First-principles data

Crystal, System, Method, Remark, Net s spin on the atom (in its PAW sphere) [electrons], Net p spin on the atom (in its PAW sphere) [electrons]
low-density amorphous InGaZnO4 (5.24 g/cm³), "O atom (neighbours Zn at 1.90 Å (which has 4 O), In at 2.06 Å (5 O), In at 2.11 Å (4 O); 2.69 Å from the defect) at an O vacancy holding one H (charge 0; as H on metal; the missing O was bonded to 1 In, 1 Ga and 1 Zn; nearest metals Ga at 1.7 Å, Zn at 1.9 Å, Zn at 2.9 Å, In at 3.1 Å and In at 3.6 Å)", HSE06 on r2SCAN geometries, a learned potential made the glass; it may ionize in a larger cell, 0.012, 0.046